Simulation summary

Calculations on rhombohedral perovskite CuLaO₃ with r2SCAN yield a highest magnetic moment on any atom of 0.71 Bohr magnetons, a μ_0M_s of 0.00 T and an energy of the lowest non-ferromagnetic order relative to the ferromagnetic state of -89.8 meV per magnetic atom.